| Crystal | Case | Functional | Remark | Initial-state ΔBE(Zn 1s) vs. the Zn mean in the defect-free film [eV] | Initial-state chemical shift of the Zn 1s XPS binding energy from the same atom's defect-free value [eV] |
|---|---|---|---|---|---|
| amorphous InGaZnO4 | Zn atom (bonded to 4 O; 3.18 Å from the defect) at an O vacancy holding two H (charge 0; as two H on metals; the missing O was bonded to 3 In and 1 Ga; nearest metals Ga at 1.7 Å, In at 2.1 Å, In at 2.3 Å, In at 2.6 Å and Zn at 3.4 Å) | DFT-r2SCAN | not checked against measurements; a learned potential made the glass; with the core hole its sign may differ | 0.01 | 0.11 |